Calculated properties

crystal & system & theory & remark & log10 of the uptake rate on TiN(100) over that on Si3N4 (150 °C) & log10 of the uptake rate on TiN(100) over that on Si3N4 (250 °C) & log10 of the uptake rate on TiN(100) over that on Si3N4 (350 °C) \\
\hline
bare TiN(100) versus amorphous Si3N4 with 4.3 NH2 and 4.3 NH per nm² & initial uptake of bis(ethylcyclopentadienyl)ruthenium after the inhibitor aniline (100 Pa; a full layer wherever it stays), precursor at 10 Pa & transition-state theory on r2SCAN+rVV10 (no better than guessing on published processes) & this method missed its lab check on sticking probabilities; first steps on ideal surfaces, not a film's selectivity; one patch of a glass that a learned potential made; the slab has a lower form; this approach missed its lab check on selectivity; uptake on Si3N4 is rough; uptake on TiN(100) may be too low & -8.5 & -6.8 & -5.6 \\